DFT results

Ga$_2$ReMnSi$_2$ (Imma) by LDA → theoretical band gap 0.22 eV
Ba$_2$OPo (P4/nmm) by r2SCAN → formation energy from the elements -2.38 eV/atom